Simulation summary

Q: What does ωB97M-V//r²SCAN+rVV10 give for the ligand transfer F* + SiCl3(CH3) → Cl* + SiFCl2(CH3), which hands Cl to a top Mg atom (originally bonded to 5 F) on (110) surface of MgF₂ (lateral cell area of 1.58 nm²) (remark: r2SCAN+rVV10 missed its lab check on barriers)?
A: The intrinsic activation energy (relative to the adsorbed reactant) is 0.82 eV, the apparent activation barrier relative to the separated reactants is -0.11 eV and the reverse activation energy from the adsorbed products is 0.60 eV.

Q: What does PBEsol on r²SCAN geometries give for vacancy-mediated migration of manganese in Ni₂Si [#62] (substitutional on the Ni site, paired with a Ni vacancy, b < a < c setting, chemical potentials limited by the elemental phases or spontaneous vacancy formation, competing compounds neglected) (remark: the same calculation in r2SCAN missed its lab check; diffusion in real samples may be far faster)?
A: The Ea for diffusion, equilibrium cv, Ni-rich is 2.49 eV and the Ea for diffusion, equilibrium cv, Si-rich is 1.56 eV.

Q: What does HSE06 on r²SCAN+rVV10 geometries give for a missing O atom at the (100) 180° domain wall of ferroelectric orthorhombic HfO₂ (space group Pca2₁) (tetragonal motif maintained across the boundary, polar layers not offset, defect with charge +1 at (0.25, 0.75, 0.25) in the paraelectric parent cell, O site in 3-fold coordination, 51 Å² of boundary per defect) (remark: not checked against measurements; uncorrected for its images' field, which can attract the wall)?
A: The abs(E_domain 1 − E_domain 2) of the defect is 0.005 eV.

Task: estimate the rev-vdW-DF2 result for the band of the symmetric C-H stretch of CH3 bonded to C (mixed with the symmetric C-H stretch of CH2 bonded to two C; one mode per cell) at the reacting site before the step O-H* + O-Si(nPr)Cl2* → (O)2Si(nPr)Cl* + HCl (earlier: Si(nPr)Cl3 binds at O-H and loses Cl as HCl) on amorphous SiO₂ with 4.1 OH/nm² (lateral cell size 1.5 nm²) (remark: one small patch, and a learned potential made the glass).
Answer: mean bond distance of the stretching bonds 1.102 angstrom

Task: estimate the DFT-r2SCAN result for an indium–zinc defect pair (In_Ga–Zn_Ga) in monoclinic Ga₂O₃ (Ga site (6 × O, 1.94–2.07 Å), q = -1).
Answer: Q_O (Bader, single atom at r = 1.4 Å from the defect centre) -1.30 e, Q_O (Bader, single atom at r = 1.5 Å from the defect centre) -1.30 e, Q_O (Bader, single atom at r = 2.4 Å from the defect centre) -1.30 e, Q_O (Bader, single atom at r = 2.5 Å from the defect centre) -1.30 e, Q_O (Bader, single atom at r = 2.6 Å from the defect centre) -1.30 e and Q_O (Bader, single atom at r = 2.7 Å from the defect centre) -1.31 e

Task: estimate the RPBE//rev-vdW-DF2 result for the reaction Ni(dmap)2* → Ni(CH3N(CH3)CH2C(CH3)O)(dmap)* + H* on Al/Ni-terminated NiAl(110) precovered with 4.9 Al(CH3) per nm² (1.64 nm² cell, dmap: 1-dimethylamino-2-propoxide) (remark: close to its periodic image, so may depend on the cell's size; the barrier may be too high, as the path starts above the reactants' lowest state; the top lies below the separated reactants or products).
Answer: reverse activation barrier from the separately adsorbed products -1.08 eV

Task: estimate the r²SCAN+rVV10 result for polar orthorhombic (Pca21) ZrO2 with Zn on 3.12% of the cation sites and compensating vacancies on 1.56% of the O sites ((111) film at -2% biaxial strain, one quasi-random Zr31ZnO63 cell, uniform polarization reversal with oxygen crossing the cation planes, through Pbcm) (remark: this method missed its lab check; real films switch at far lower fields).
Answer: theoretical intrinsic coercivity from the steepest slope of the polarization-reversal path, forward 12.6 MV/cm and theoretical intrinsic coercivity from the steepest slope of the polarization-reversal path, backward 12.9 MV/cm

Q: What does DFT-r2SCAN give for a Si dangling bond (backed by two Si and one Ge, a centre of the Pb family) near the interface of SiO₂/Si₀.₇₅Ge₀.₂₅(001) interface with the Si₀.₇₅Ge₀.₂₅ strained to Si (0.9 Å into the Si0.75Ge0.25 from interface 1, total charge +1, reaction: Si-H → H in one of that atom's back bonds) (remark: one path at one site in one model; a carrier stays in the bands, so the reacting atoms have another charge; only H's modes are counted, with one too many at the saddle; the same calculation in HSE06 missed its lab check)?
A: The ΔE_ZPE‡ (forward, H) is 0.000 eV, the zero-point energy contribution to the forward reaction barrier for deuterium is 0.000 eV, the ZPVE correction to the reverse reaction barrier with H is -0.007 eV, the zero-point energy correction to the reverse barrier for deuterium is -0.005 eV, the ZPE correction to the reaction energy (H) is 0.007 eV and the ZPE correction to the reaction energy (D) is 0.005 eV.

Task: estimate the DFT-HSE06 result for a silicon monovacancy near the interface of Al₂O₃ with the (001) face of silicon (0.2 Å into the Si from interface 1, the upper (001) face of Si against Al2O3, at a site bonded to 2 O + 2 Si) (remark: one site in one model; its rebonding leaves an atom further out short of a bond).
Answer: spin-only total magnetic moment of the supercell, charge state 0 0.00 μB and closest O–O distance across the vacancy at charge 0 2.35 angstrom

Task: estimate the RPBE//rev-vdW-DF2 result for atomic H adsorbed on Al/Co-terminated CoAl(110) precovered with 4.4 AlCl per nm² (0.91 nm² cell) (remark: the same calculation in rev-vdW-DF2 missed its lab check on clean surfaces).
Answer: formation energy E_f with respect to gaseous H₂ -0.52 eV and adsorption energy difference from the bare surface (positive if weaker) 0.08 eV

Task: estimate the optB86b-vdW on r²SCAN geometries result for a silver atom occupying an aluminum lattice site in Ni₂Al₃ [#164] (energetically preferred site among the inequivalent ones) (remark: not checked against measurements).
Answer: solution energy of Ag relative to bulk Ag and bulk Al 1.62 eV

Task: estimate the DFT-HSE06 result for N on O's site next to a vacancy of O in rhombohedral LaAlO3 [R-3c] (in its lowest form at each charge) (remark: rough, as the host's stress is far from linear; the supercell may bias an open shell's anisotropy; not checked against measurements).
Answer: minimum principal component of the elastic dipole tensor for q = 0 (positive = expansive) -2.7 eV, second-largest principal component of the elastic dipole tensor for charge state 0 (positive if the defect expands the lattice) 2.5 eV and largest eigenvalue of the defect force-dipole tensor at charge 0 (positive when the defect expands the lattice) 5.1 eV

Task: estimate the harmonic transition-state theory on optB88-vdW//rev-vdW-DF2 result for the reaction Si3H8* → SiH3SiHSiH3* + H* on Si-terminated NbSi2(10-12) precovered with 7.8 CH3O per nm² (1.53 nm² cell) (remark: the same calculation in rev-vdW-DF2 missed its lab check on clean surfaces' barriers; the surface itself rearranges; an adsorbed state may be short-lived; it may split as it lands; the barrier may be too low, as DFT didn't follow the whole path).
Answer: log10 of the forward rate coefficient in s⁻¹ at 200 °C -8.0, log10 of the forward rate coefficient in s⁻¹ at 300 °C -4.6 and log10 of the forward rate coefficient in s⁻¹ at 400 °C -2.2

Q: What does DFT-r2SCAN give for an O atom (bonded to 3 Ga; 3.14 Å from the defect) at an O vacancy holding two H (charge 0; as two H on metals; the missing O was bonded to 3 Ga; nearest metals Ga at 1.6 Å, Ga at 2.1 Å, Ga at 2.4 Å, In at 3.3 Å and Ga at 3.4 Å) in amorphous InGaO_x (In/Ga = 1/1) (remark: not checked against measurements; a learned potential made the glass; includes a lasting rearrangement of the glass; with the core hole its sign may differ)?
A: The initial-state O 1s core-level binding energy shift relative to the O average in the defect-free film is -0.01 eV and the initial-state O 1s core-level binding energy shift relative to the same atom in the defect-free structure is 0.23 eV.

Q: What does DFT-r2SCAN give for an O atom (bonded to 2 In and 2 Zn; to 3 In and 2 Zn without the defect; 2.58 Å from the defect) at an O vacancy holding two H (charge +2; as one H on metal and a hydroxyl; the missing O was bonded to 1 In, 1 Ga and 1 Zn; nearest metals Zn at 1.9 Å, Ga at 1.9 Å, In at 2.3 Å, Ga at 3.3 Å and In at 3.7 Å) in amorphous mixed oxide of indium, gallium and zinc in the atomic proportions 3:2:1 (remark: such values missed their lab check; a learned potential made the glass)?
A: The C_Q (e²qQ/h) of ¹⁷O is -1.35 MHz and the electric-field-gradient (EFG) asymmetry η is 0.68.

Task: estimate the r²SCAN on HSE06 geometries result for Nb on Zr's site next to Y on Zr's site in monoclinic ZrO2 [P21/c] (charge +1, spin 1/2, about C1 symmetry, nucleus: O with 3 Zr at 2.03 to 2.17 Å, 2.77 Å from the atom with the most spin) (remark: in a test radical the isotropic part was over 25% off the all-electron value).
Answer: isotropic part of the ¹⁷O hyperfine tensor -13.1 MHz and A_dip(¹⁷O) (A∥ = A_iso + 2A_dip) -12.4 MHz

Q: What does DFT-r2SCAN give for an O atom (bonded to 1 In, 1 Ga and 1 Zn at 1.80 to 2.10 Å) in amorphous In-Ga-Zn oxide (In:Ga:Zn = 2:1:2) (defect-free, quenched sample 5) (remark: such values missed their lab check; a learned potential made the glass; the sign means little, as η is near 1)?
A: The C_Q (e²qQ/h) of ¹⁷O is -3.43 MHz and the electric-field-gradient (EFG) asymmetry η is 0.96.

Q: What does rev-vdW-DF2 give for O at a subsurface interstitial site of the Al-terminated γ-phase TiAl(110) surface (indices of the four-atom cell, the most weakly bound atom of an adsorbed layer of 10.2 O atoms/nm² (7 per cell), with the others left on the surface, most stable site 2.15 to 5 Å deep)?
A: The O vib. freq. (fixed host, min. of 3 modes) is 369 cm⁻¹, the intermediate frequency among the three frozen-host vibrational modes of the oxygen atom is 488 cm⁻¹ and the highest of the three vibrational frequencies of O (host atoms fixed) is 519 cm⁻¹.

Task: estimate the rev-vdW-DF2 result for BH₃ on Pt(111) (remark: this method missed its lab check on binding energies).
Answer: Gibbs adsorption energy within the harmonic approximation at 200 °C and 10 Pa -1.26 eV, Gibbs adsorption energy within the harmonic approximation at 300 °C and 10 Pa -1.01 eV and Gibbs adsorption energy within the harmonic approximation at 400 °C and 10 Pa -0.77 eV

Q: What does DFT-HSE06 give for the H interstitial near the SiO₂/4H-SiC(11-20) interface (depth of 1.8 Å in amorphous SiO₂ from interface 1, 1 O neighbor(s) in charge state +1, 1 O neighbor(s) in charge state -1) (remark: one site in one model; a metastable level; its rebonding leaves an atom further out short of a bond; the defect moves or rebonds away from this site; the H stays a proton, with its electrons on the stack's own atoms; its depth differs with its charge; this method missed its lab check)?
A: The +1/0 trap level above the valence band edge of 4H-SiC is 2.24 eV, the +1/0 transition level below the CBM of 4H-SiC is 0.90 eV, the defect level (+1/0) above EV of a-SiO₂ is 4.61 eV and the EC − Et (+1/0, a-SiO₂) is 2.87 eV.

Task: estimate the DFT-HSE06 result for a titanium atom occupying an aluminum lattice site in InAlP₂ [#115] (remark: this method missed its lab check on levels).
Answer: zero-phonon line for electron capture in charge state +1 1.61 eV, reorganisation energy λ for electron capture by a centre of charge +1 0.20 eV, average phonon energy for electron capture in charge state +1 41 meV, lower limit on the Huang–Rhys factor for electron capture by a center of charge +1 5.0, classical barrier for electron capture by multiphonon emission at a center of charge +1 2.41 eV and peak emission energy Eem for electron capture at charge +1 (if radiative) 1.40 eV

Q: What does PBEsol ΔSCF on HSE06 geometries give for a Zn atom (bonded to 3 O at 2.00 to 2.05 Å and 1 Zn at 2.78 Å; 1.7 Å from the defect's centre; 1.4 Å into the amorphous InGaZn4O7 from the interface) at an O vacancy (charge 0; 2.2 Å into the amorphous InGaZn4O7 from the interface) in a stack of amorphous Al₂O₃ film on amorphous InGaZn₄O₇ (remark: atoms' shifts narrowly missed their lab check; one small model of the interface)?
A: The ΔBE (Zn 2p, same atom, with defect minus without) is 0.16 eV, the initial-state part of the defect-induced Zn 2p BE shift (same atom, with vs. without the defect) is 0.76 eV and the screening part of the defect-induced Zn 2p core-level shift (same atom, with vs. without the defect) is -0.60 eV.

Task: estimate the DFT-HSE06 result for polar orthorhombic (Pca21) ZrO2 with Ge on 6.25% of the cation sites and Sn on 6.25% of the cation sites (stress-free, one quasi-random Zr28Ge2Sn2O64 cell, single domain, axis 1 the long one and 3 along the polarization as counted from fluorite) (remark: not checked against measurements; the polar phase is strongly distorted; uncertain, as one strain is very soft).
Answer: d33 -38.0 pm/V, d31 -99.6 pm/V, d32 5.1 pm/V, d15 -204.5 pm/V and d24 9.0 pm/V

Q: What does B3LYP-D4/C-PCM give for the SiO₂ model cluster Si(OH)F₂-OSiH₃ at the first transition state of its silicon–oxygen bond cleavage by HF in aqueous medium (1 further explicit water, etchant at 1 mol/L, associative path; at this point: Si-F forms and H transfer)?
A: The Si–O_LG distance (LG: leaving group) is 1.622 angstrom, the magnitude of the imaginary vibrational frequency is 214 cm⁻¹, the forming Si–F bond distance is 2.081 angstrom and the angle of the bond being formed to the leaving-group bond is 85 deg.